Calculated properties

| compound | symmetry | method | result |
|---|---|---|---|
| ordered In$_{0.25}$Al$_{0.75}$Sb | Pmn2$_{1}$ | the study of doping limits (r²SCAN+rVV10, against HSE06's band edges) | p-type doping limit above the VBM -0.68 eV; n-type dopability limit below the conduction-band minimum (CBM) -0.08 eV |
| NaLiMgSiTe$_{4}$ | I$\bar{4}$ | the study of doping limits (r²SCAN, against HSE06's band edges) | p-type doping limit above the VBM 0.67 eV; n-type dopability limit below the conduction-band minimum (CBM) 1.15 eV; lesser of the p-type doping limit above E$_{V}$ and the n-type doping limit below E$_{C}$ 0.67 eV |
| Ba$_{3}$O(O$_{2}$)$_{2}$ | I4mm | the study of doping limits (r²SCAN, against HSE06's band edges) | p-type doping limit above the VBM 0.23 eV |
| CdPt$_{4}$S$_{5}$ | I$\bar{4}$m2 | the study of doping limits (r²SCAN+rVV10, against HSE06's band edges) | p-type doping limit above the VBM 0.27 eV; n-type dopability limit below the conduction-band minimum (CBM) 0.79 eV |
| La$_{2}$ZnNiO$_{6}$ | P2$_{1}$/c | the study of doping limits (r²SCAN, against HSE06's band edges) | p-type doping limit above the VBM 0.94 eV; n-type dopability limit below the conduction-band minimum (CBM) -0.17 eV; lesser of the p-type doping limit above E$_{V}$ and the n-type doping limit below E$_{C}$ -0.17 eV |
| ordered Ba$_{0.5}$Ca$_{0.5}$O$_{2}$ | P2$_{1}$/c | the study of doping limits (r²SCAN, against HSE06's band edges) | p-type doping limit above the VBM -0.29 eV |
| MgAl$_{2}$SnP$_{4}$ | Pc | the study of doping limits (r²SCAN, against HSE06's band edges) | p-type doping limit above the VBM 0.96 eV; n-type dopability limit below the conduction-band minimum (CBM) 0.37 eV; lesser of the p-type doping limit above E$_{V}$ and the n-type doping limit below E$_{C}$ 0.37 eV |
| Zn4PS2Cl | I-42m | the study of doping limits (r²SCAN, against HSE06's band edges) | p-type doping limit above the VBM 1.13 eV; lesser of the p-type doping limit above E$_{V}$ and the n-type doping limit below E$_{C}$ 1.13 eV |